Calculated properties

With TASK, we obtain for near-interfacial oxygen vacancy in the HfO2/GaAs(110) system (a-HfO2 region, 4.2 Å from interface 1 (top face of GaAs(110) facing HfO2), 4-fold coordinated to Hf) (remark: one site in one model; one charge is only metastable; the defect moves or rebonds away from this site; not converged with the cell's size; a lower structure may be missing; the same calculation in HSE06 missed its lab check) a Fermi level position above the GaAs VBM where the stable charge state changes between +2 and +1 of 2.72 eV.
With r2SCAN meta-GGA, we obtain for V_As near the Al2O3/As-terminated GaAs(001) interface (6.5 Å into the GaAs from interface 1, the upper As-terminated (001) face of GaAs against Al2O3, at a site bonded to 4 Ga) (remark: one site in one model; a metastable level in HSE06; not converged with the cell's size; the same calculation in HSE06 missed its lab check) a Fermi level position above the GaAs VBM where the stable charge state changes between 0 and -1 of 0.40 eV.